crystal, case, theory, remark, stable defect charge from VBM to CBM of amorphous InGa3Zn2O8 [e]
H_i near the a-Al2O3/a-InGa3Zn2O8 interface, "z = 0.6 Å into a-Al2O3 (z = 0 at interface 1), nearest bonded atoms 1 O at q = +1 and 2 O at q = -1", TASK, one site in one model; shallow levels aren't counted, 1